The etch step (*Ge)(*Si)SiF2 + HF(g) → (*Ge)SiF3 + *SiH (HF breaking the Si-Si back bond; once the site has reacted with 1 HF) on H-terminated Si₀.₅Ge₀.₅(100)-(2×1) with one H per dimer atom (at the Si that starts bonded to F at 1.60, F at 1.61, Si at 2.35 and Ge at 2.39 Å, whose 2.35 Å bond breaks, 1.22 nm² cell) was studied in r²SCAN+rVV10 (remark: one random arrangement of the alloy), where its Si-F distance at the transition state (a bond that the reaction forms) equals 1.84 Å, its Si-H distance at the transition state (a bond that the reaction forms) equals 1.82 Å, its scissile F–H bond length in the transition structure equals 1.15 Å, its TS bond distance of the Si–Si bond cleaved in the reaction equals 2.74 Å and its lower limit of the transition-state imaginary vibrational frequency equals 804 1/cm. the reaction CH3C* → CH3* + C* on Rh(211) was studied in rev-vdW-DF2 (remark: this method missed its lab check), where its activation energy (Ea) relative to the adsorbed reactant state equals 1.26 eV.